Computed values

- TbNiRhAs2 (terbium nickel rhodium arsenide) (P4/nmm, #129), (112) facet: RPBE (remark: on (112), C next to Rh, O to Ni and Tb) RPBE dissociative adsorption energy of CO2 (adjacent fragments) 0.01 eV